Simulation summary

surface obtained by adding 3.4 HF units per nm² to clean Si(100) with p(2×2) dimer buckling, recoil ejection of SiF from the surface, entire SiF fragment knocked perpendicularly away from the surface, initially held by 3 Si–Si bonds with its Si atom 1.51 Å lower than the highest atom, lateral cell area 1.18 nm², 0 K by RPBE on r2SCAN geometries (remark: the same calculation in r2SCAN missed its lab check on differences between elements' cohesive energies) -> rigid separation energy of neutral SiF from the surface (no atoms relaxed) 5.68 eV